## chromium molybdenum nitride (CrMoN₂) in Pmma
MACE-MPA-0 (machine-learned potential) results
remark: doubtful: the cells may differ in a second way, such as a distortion that only some of them made, so their differences needn't come from the stated change
energy relative to the Cm ordering: 24.57 meV atom⁻¹

## In₂SbAs in P1
HSE results
remark: doubtful: it includes the strain energy of another functional's geometry
energy relative to the Cm ordering: 1.151 meV atom⁻¹